First-principles data

## β-Si3N4 (space group No. 176), N_i defect, charge 0, spin 1/2, about Cs symmetry, nucleus: N with 1 N at 1.31 Å and 2 Si at 1.68 to 1.83 Å, part of the defect and with the most spin
r2SCAN on HSE06 geometries results
remark: in a test radical the isotropic part was over 25% off the all-electron value
isotropic ¹⁴N hyperfine coupling a: 24.3 MHz
axial ¹⁴N hyperfine coupling b (A∥ = a + 2b): 24.2 MHz